DFT results

compound & symmetry & system & functional & remark & E_surf [J m-2] \\
\hline
alpha-Cs2MoO4 & Pnma & (010) surface & DFT-r2SCAN & - & 0.24 \\
In₃Ni₂(0001) slab & P-3m1 & NM calculation & DFT-r2SCAN & - & 1.21 \\
Ti₂La₃N₆(103) slab & I4/mmm & - & DFT-r2SCAN & - & 1.15 \\
SnBeP₂(100) slab & I-42d & - & DFT-r2SCAN & - & 0.99 \\
C14 YMg2 & P63/mmc & (21-30) surface & DFT-r2SCAN & - & 1.03 \\
AuHf₄C₂N(01-15) slab & R-3m & - & DFT-PBEsol & - & 1.96 \\
stannite ZnCu₂SiTe₄(102) slab & I-42m & - & r2SCAN+rVV10 & - & 0.53 \\
Ag2MgGeTe4 & I-42m & (001) surface & r2SCAN+rVV10 & may be polar & 0.80 \\
Ca5Rh14B10 & Fmmm & (010) surface & DFT-r2SCAN & - & 1.86 \\
SnAg₁₆Ge₇O₂₄(1-13) slab & P1 & - & DFT-r2SCAN & - & 0.69 \\
GaNb(PO4)2(SO4) & Cc & (100) surface & DFT-r2SCAN & may be polar & 0.92 \\
NiTaB(150) slab & Cmcm & NM calculation & DFT-r2SCAN & - & 3.12 \\
Ni₈MnMg₃(11-20) slab & R3m & - & DFT-r2SCAN & - & 1.91 \\
Ru₂Ta(011) slab & Pnma & - & DFT-r2SCAN & - & 3.02 \\
silver titanate(31-1) slab & C2/c & - & DFT-r2SCAN & - & 0.61 \\
IrInO₄(11-1) slab & P2₁/c & - & r2SCAN+rVV10 & - & 1.32 \\
Nb₈InLi₃O₂₂(1-22) slab & P1 & - & DFT-r2SCAN & - & 0.83 \\
VSCl(011) slab & Pmmn & - & r2SCAN+rVV10 & - & 0.25 \\
ZrSc₃O(100) slab & Pm-3m & - & r2SCAN+rVV10 & - & 1.33 \\
TbSbTe₃(11-20) slab & R3m & - & r2SCAN+rVV10 & - & 0.63 \\
hexagonal GST-147(10-14) slab & - & - & r2SCAN+rVV10 & - & 0.38 \\
IrVHf(021) slab & Cmcm & - & DFT-r2SCAN & - & 2.70 \\
MnHf₃N(023) slab & Cmcm & - & DFT-r2SCAN & - & 2.10 \\
Sn₂AgSb₃(001) slab & Cc & - & DFT-r2SCAN & - & 0.43 \\
ScIr3B2 & P6/mmm & (30-31) surface & DFT-r2SCAN & perhaps lowered by a distortion & 1.97 \\
Ni₃Na₂O₅(113) slab & C2/m & - & r2SCAN+U+rVV10 & - & 0.98 \\
Co₃Ge₂(10-11) slab & R-3m & - & DFT-r2SCAN & - & 1.40 \\
CoFe₃B₄(001) slab & Amm2 & - & DFT-r2SCAN & - & 2.38 \\
orthorhombic ZnSnN2 & Pna21 & (100) surface & DFT-r2SCAN & - & 1.65 \\
SnPdPr(101) slab & Pnma & - & DFT-r2SCAN & - & 0.90 \\
magnesiochromite (magnesium chromite) & - & (100) surface & r2SCAN+U & - & 1.63 \\
AlTeI(20-1) slab & P2₁/c & - & r2SCAN+rVV10 & - & 0.19 \\